compound  symmetry  system  method  result
hexagonal TaB2  -  under +3.38% shear between [11-20] and [1-100]  GGA-PBE  lowest optical phonon at the zone centre (negative if imaginary) 371.8 cm⁻¹
ordered Ge1.5Si1.5N4  P-6, hexagonal  -  GGA-PBEsol  lowest optical phonon at the zone centre (negative if imaginary) 135.9 cm⁻¹; mean electronic relative permittivity 4.725
hexagonal-diamond Ge  -  +1.5% biaxial strain in (0001), no Poisson relaxation  Tersoff (force field)  lowest optical phonon at the zone centre (negative if imaginary) 108.1 cm⁻¹
ordered GaTe0.5Se0.5  P-6m2, hexagonal  at a pressure of 3 GPa  PBE+D3(BJ)  lowest optical phonon at the zone centre (negative if imaginary) 33.99 cm⁻¹
Bi2Te3  -  2D sheet  SevenNet-l3i5 (machine-learned potential)  lowest optical phonon at the zone centre (negative if imaginary) 29.29 cm⁻¹
Cs3SbAsCl9  P3m1, trigonal  -  PET-OMat-S (machine-learned potential)  lowest optical phonon at the zone centre (negative if imaginary) 21.01 cm⁻¹
SbNbO4  Cmmm, orthorhombic  at a pressure of 12 GPa  r²SCAN  lowest optical phonon at the zone centre (negative if imaginary) -216.3 cm⁻¹
Sn2Ge5Si5  P3m1  -  LDA  lowest optical phonon at the zone centre (negative if imaginary) 39.70 cm⁻¹
WTaAs2  Pmm2, orthorhombic  -  GGA-PBEsol  lowest optical phonon at the zone centre (negative if imaginary) 74.80 cm⁻¹
Ga2InP2As  P3m1, trigonal  at a pressure of 2 GPa  PET-MAD-S 1.6 (machine-learned potential)  lowest optical phonon at the zone centre (negative if imaginary) 47.46 cm⁻¹
Al2CuRh  P4/mmm, tetragonal  +2% biaxial strain in (001), no Poisson relaxation  PET-OMAD-S (machine-learned potential)  lowest optical phonon at the zone centre (negative if imaginary) 121.5 cm⁻¹
CuPt-ordered GaAlAs2  R3m  -4.5% uniaxial strain along [0001]  GFN1-xTB (tight binding)  lowest optical phonon at the zone centre (negative if imaginary) 36.33 cm⁻¹
Ta4C3N  Pm-3m, cubic  -  GGA-PBE  lowest optical phonon at the zone centre (negative if imaginary) 115.8 cm⁻¹
TlAgLu2  Fm-3m, cubic  at a pressure of 1.5 GPa  GGA-PBEsol  lowest optical phonon at the zone centre (negative if imaginary) 69.81 cm⁻¹
zinc-blende CdTe  F-43m, cubic  -4.5% strain along [111], no Poisson relaxation  LDA  lowest optical phonon at the zone centre (negative if imaginary) 165.3 cm⁻¹
K5Sr2As3  I4/mmm  -  MACE-MPA-0 (machine-learned potential)  lowest optical phonon at the zone centre (negative if imaginary) 39.25 cm⁻¹
Zr2NO  R-3m, rhombohedral  -  SevenNet-l3i5 (machine-learned potential)  lowest optical phonon at the zone centre (negative if imaginary) 147.3 cm⁻¹
ordered Mg0.25Zn0.75O  P-4m2, tetragonal  uniaxial strain ε = +3% along [110]  MACE-MPA-0 (machine-learned potential)  lowest optical phonon at the zone centre (negative if imaginary) 102.1 cm⁻¹
WS2  -  2D sheet  GGA-PBEsol  lowest optical phonon at the zone centre (negative if imaginary) 295.0 cm⁻¹
RuNiGe2  P4/mmm  +3% biaxial strain in the (001) plane, other dimensions held  SevenNet-0 (machine-learned potential)  lowest optical phonon at the zone centre (negative if imaginary) -87.50 cm⁻¹
ZrSrO3  Pm-3m, cubic  using the BaZrO3 cell parameters  GGA-PBE  lowest optical phonon at the zone centre (negative if imaginary) -83.87 cm⁻¹; mean electronic relative permittivity 4.614; long-wavelength refractive index (mean over directions) 2.148; birefringence (extraordinary less ordinary index) 0.000
SnCdPbH2  P3m1, trigonal  -  vdW-DF-cx  lowest optical phonon at the zone centre (negative if imaginary) -47.95 cm⁻¹
WSiGe  P3212, trigonal  uniaxial strain ε = +1.5% along [0001]  MACE-MPA-0 (machine-learned potential)  lowest optical phonon at the zone centre (negative if imaginary) 102.4 cm⁻¹
CdPbSeTe  Pmm2, orthorhombic  -  PET-OMat-S (machine-learned potential)  lowest optical phonon at the zone centre (negative if imaginary) 30.14 cm⁻¹
Pb2Cd3Se4Te  Cm, monoclinic  -  PET-OMat-S (machine-learned potential)  lowest optical phonon at the zone centre (negative if imaginary) 19.38 cm⁻¹
GeSiN2O  Cm, monoclinic  -  GGA-PBEsol  lowest optical phonon at the zone centre (negative if imaginary) 209.4 cm⁻¹; mean electronic relative permittivity 3.721; long-wavelength refractive index (mean over directions) 1.929
BiSb3Se6  R3m, rhombohedral  -  PET-OMat-S+D3(BJ) (machine-learned potential)  lowest optical phonon at the zone centre (negative if imaginary) 20.50 cm⁻¹
hcp Co  -  +1.6% (0001) biaxial strain  PET-OMat-S (machine-learned potential)  lowest optical phonon at the zone centre (negative if imaginary) 150.8 cm⁻¹
Mg2ZrTiO6  P4/mmm  -  rigid-ion Morse (force field)  lowest optical phonon at the zone centre (negative if imaginary) -187.3 cm⁻¹
2H delafossite InCuO2  -  +0.8% (11-20) biaxial strain  GGA-PBE  lowest optical phonon at the zone centre (negative if imaginary) 37.59 cm⁻¹
ordered NiPdGe0.5Si1.5  Pm, monoclinic  -  PET-OMat-S (machine-learned potential)  lowest optical phonon at the zone centre (negative if imaginary) 109.1 cm⁻¹
ordered Ge0.25Si0.75  Imm2, orthorhombic  +1% (010) biaxial strain  GGA-PBEsol  lowest optical phonon at the zone centre (negative if imaginary) 71.48 cm⁻¹